First-principles data

rutile titania, substitutional Mn on the Ti site, charge 0, spin 3/2, about D2h symmetry, nucleus: Ti with 6 O at 1.92 to 2.00 Å, 3.56 Å from the atom with the most spin, mean of 4 alike by r²SCAN on HSE06 geometries (remark: hardly checked against measurements for such a metal; in a test radical the isotropic part was over 25% off the all-electron value) → isotropic HFCC of titanium-47 -0.47 MHz, ⁴⁷Ti anisotropic hyperfine coupling b (A∥ = a + 2b) -0.13 MHz
ferroelectric orthorhombic hafnia, complex of substitutional Ti on the Hf site and a H interstitial defect, charge +2, spin 1/2, about C1 symmetry, nucleus: Ti with 7 O at 1.89 to 2.43 Å and 1 H at 2.33 Å, part of the defect, 2.07 Å from the atom with the most spin by r²SCAN on HSE06 geometries (remark: transition-metal guests' couplings missed their lab check; much of the isotropic part may be the PAW potential's error; the electron may be partly the host's own; the orbital term is left out, and may be large; in a test radical the isotropic part was over 25% off the all-electron value) → isotropic HFCC of titanium-47 6.83 MHz